DFT results

Q: What does phonons alone in PBEsol, at 300 K give for Sr₂Ga₂I in No. 194?
A: The mean free path of electrons at 300 K is 4.8 nm.

Q: What does PBEsol with the coupling to phonons give for Ca₂Au₂PbBi in No. 156?
A: The Sommerfeld coefficient γ is 5.26 mJ/(mol K²).

Task: estimate the HSE06 result for CsScI₄ in No. 82.
Answer: calculated least direct gap 4.10 eV

Q: What does r2SCAN give for KPd₂Si₂ in No. 139?
A: The net moment is 0.00 μB per atom.

Task: estimate the PBEsol result for β-MoGe2 in I4/mmm (element: Ge).
Answer: field gradient Vzz at Ge -0.55 10²¹ V/m², asymmetry η of the gradient at Ge 0.00, quadrupole coupling of ⁷³Ge 2.60 MHz and frequency of ⁷³Ge's highest NQR line 0.43 MHz

Task: estimate the r²SCAN, from the optical spectrum result for Mg2Ga in I41/amd.
Answer: plasma energy of the free electrons 6.48 eV

Task: estimate the HSE06 result for ordered Cs₀.₅Rb₀.₅N₃ in No. 83.
Answer: calculated least direct gap 5.45 eV and calculated band gap with spin-orbit coupling 5.44 eV

Task: estimate the r2SCAN result for ThRhIn5 in P4/mmm.
Answer: density 9.03 g/cm³, energy above competing phases -20 meV/atom, cohesive energy 3.84 eV/atom and states at Fermi level 0.52 per eV per atom